Within MACE-MPA-0 (machine-learned potential), a Pt-for-Ni substitution in NbIrNiZn (I-4m2) (1 in 8) is found to have a substitution energy of -0.6 eV. A Sc-for-Zr substitution in Zr4AuAs (P4/mcc) (1 in 16) was studied in r²SCAN, where its substitution energy equals 0.0 eV. Within SCAN+rVV10, a H-for-C substitution (site 1 of 3) in Hf3Zr2C3N2 (Cm) (1 in 9) (remark: doubtful: it includes the strain energy of another functional's geometry) is found to have a substitution energy of 1.7 eV. Within GGA-PBEsol, Fe substituting for Mo in WMoRuNi (Pmm2) (1 in 8) is found to have a substitution energy of 0.1 eV.